Calculated properties

- brannerite-type MgV₂O₆, (112̄) face: r2SCAN+rVV10 surface energy γ 1.10 J m-2
- FeB-type ZrGe, (001) face: r²SCAN molecular H₂ adsorption energy (DFT, r2SCAN) -0.36 eV
- CdZnSi₂P₄ in I4̄, substitutional silver on the cadmium site: r2SCAN, against HSE06's band edges depth of the donor charge transition level from the CBM 1.93 eV, distance of the deepest charge transition level from the closer band edge 0.63 eV, depth of the impurity acceptor level above the top of the valence band 0.63 eV
- CaSiTeO₆ in P312, (0001) face: r²SCAN surface energy γ 1.15 J m-2
- Li₄P₂O₇ in P1̄: HSE calculated smallest valence-to-conduction band separation at the same k-point 7.71 eV
- AgCuZnGeTe4 in I-4: an optimally tuned hybrid with spin-orbit coupling calculated bandgap energy 0.84 eV
- Zr₂VAl₃ in R3̄m: GGA-PBEsol maximum magnetic moment on an individual atom 1.20 μB, saturation magnetization 0.00 T, abs((N_↑ − N_↓)/(N_↑ + N_↓)) at E_F 0.00 %, FM stabilisation energy against the most favourable competing order -49 meV per magnetic atom
- Ru₂SeS₃ in P2₁: HSE calculated smallest valence-to-conduction band separation at the same k-point 1.80 eV, calculated fundamental gap including spin–orbit effects 1.48 eV